Simulation summary

monoclinic PtBrCl [No. 14] by HSE06+D3 -> cell volume per atom 24.1 A^3/atom
monoclinic SbAsTe4 [No. 4] by r2SCAN+rVV10 -> cell volume per atom 32.2 A^3/atom